4H-silicon carbide, N–C complex (N_C–C_Si), 4H polytype, charge 0, spin 1/2, on the hexagonal site of C and the quasi-cubic site of Si, about Cs symmetry, nucleus: Si with 4 C at 1.88 to 1.91 Å, 2.66 Å from the atom with the most spin / HSE06 (remark: the isotropic part lacks core polarization) / isotropic hyperfine constant a(²⁹Si): -58.5 MHz / ²⁹Si anisotropic HFCC A_aniso (A∥ = A_iso + 2A_aniso): -3.86 MHz